Computed values

uncharged aqueous species [Zr(C$_{6}$H$_{10}$NO$_{4}$)(OH)(H$_{2}$O)$_{2}$], capped octahedral, singlet, ligand bound by 2 alcohol O, 1 amine N and 1 carboxyl O; ligand, in any protonation state: bicinate by B3LYP-D4/C-PCM with 12 explicit outer waters → number of hydrogen bonds donated to the solute by outer-shell water molecules 7